When the initial uptake of Si2Cl6 after the inhibitor (dimethylamino)trimethylsilane (100 Pa; a full layer wherever it stays) on Si(100)-(2×1):H with one H per dimer atom versus amorphous SiO2 with 4.1 OH nm⁻² (precursor at 10 Pa) is calculated with transition-state theory on r2SCAN+rVV10 (no better than guessing on published processes) (remark: this method missed its lab check on sticking probabilities; first steps on ideal surfaces, not a film's selectivity; one patch of a glass that a learned potential made; the limits are for a further step that takes 1 s or no time; the slab has a lower form; this approach missed its lab check on selectivity), the lower limit of log10 of the uptake rate on H-terminated Si over that on SiO2 (250 °C) is 3.6 and the upper limit of log10 of the uptake rate on H-terminated Si over that on SiO2 (250 °C) is 6.7.